the europium nickel tin germanide EuNiSnGe2 (I4mm) was studied in PBEsol, where its crystal density equals 8.007 g/cm³, its mean nearest-neighbor separation equals 2.555 Å, its length of lattice vector a equals 4.436 Å, its unit-cell parameter c equals 10.01 Å and its avg. NN distance at the Eu site (17 neighbors) equals 3.366 Å. ordered Hf0.75Zr0.25O2 (Cmmm) was studied in GW (G0W0@r²SCAN), where its calculated direct band gap equals 5.070 eV. Within PBEsol, intermetallic Co2NiIr2Al5 (P-1) (C2/m ordering) is found to have a cell volume per atom of 12 Å3/atom. the manganese bismuth phosphide Mn6Bi2P (P-62m) (FM) was studied in optB88-vdW, where its calculated bandgap energy equals 0.0 eV. CdCoC4N4Se4 (I-4) was studied in PBEsol, where its largest on-site spin moment equals 2.256 Bohr magnetons. wurtzite MnTe (P6_3mc) (-1% (10-10) biaxial strain) was studied in PBEsol (remark: not the ground state), where its unit-cell parameter c equals 7.143 Å, its crystal density equals 4.989 g/cm³, its mean nearest-neighbor separation equals 2.701 Å, its shortest Te–neighbor distance in the first coordination shell equals 2.701 Å, its maximum distance from Te to its first-shell neighbors equals 2.705 Å and its strain component in the direction normal to (10-10) equals 1.236 %. In experiments on unstrained MnTe (wurtzite, P63mc), a = 4.48, c = 7.32 Å (298 K). In experiments on unstrained MnTe (α, NiAs type, P63/mmc), the density is 6.08 g/cm³ (293 K, X-ray unit cell volume). Within MACE-MPA-0 (machine-learned potential), SiCoGe (Pnma) is found to have a cell volume per atom of 14 Å3/atom. Within SCAN, CaHfN2 (P4/nmm) (remark: doubtful: it includes the strain energy of another functional's geometry) is found to have a heat of formation of -1.6 eV atom⁻¹.